Computed values

At the r2SCAN meta-GGA level, AlB8 (Pm) shows an enthalpy of formation of -0.01 eV atom⁻¹.
At the r²SCAN+U level, Ac2CuFeO6 (R-3) shows an enthalpy of formation of -2.58 eV atom⁻¹.
At the r2SCAN meta-GGA level, Ca1 N5 Nb2 Ti1 (Cmcm) shows an enthalpy of formation of -1.42 eV atom⁻¹.
At the GGA-PBEsol level, TaMn2C2 (R-3m) shows an enthalpy of formation of -0.21 eV atom⁻¹.
According to r²SCAN+U, Mg1 O4 Sr3 (Pnnm) has an enthalpy of formation of -2.87 eV atom⁻¹.
At the r²SCAN+rVV10 level, F2 Mo1 O2 (Pmn21) (without spin polarization) shows an enthalpy of formation of -2.39 eV atom⁻¹. In experiments on F2 Mo1 O2 (phase not stated), the formation enthalpy is -1200 kJ/mol (298 K).
According to r2SCAN meta-GGA, B1 Sc3 Sn4 (P-31m) has an enthalpy of formation of -0.33 eV atom⁻¹.
According to r2SCAN meta-GGA, Ga2 Ni6 V3 Zn1 (P-3m1) has an enthalpy of formation of -0.26 eV atom⁻¹.
At the r2SCAN meta-GGA level, Al1 O3 Sc1 (R3c) shows an enthalpy of formation of -3.53 eV atom⁻¹.
At the r²SCAN+rVV10 level, Hg4 O4 Si1 (P-421c) shows an enthalpy of formation of -1.17 eV atom⁻¹.
According to r2SCAN meta-GGA, TaOsC (P3) has an enthalpy of formation of -0.31 eV atom⁻¹.
At the r²SCAN+U+rVV10 level, Nb2 O7 V1 (Cm) shows an enthalpy of formation of -2.79 eV atom⁻¹.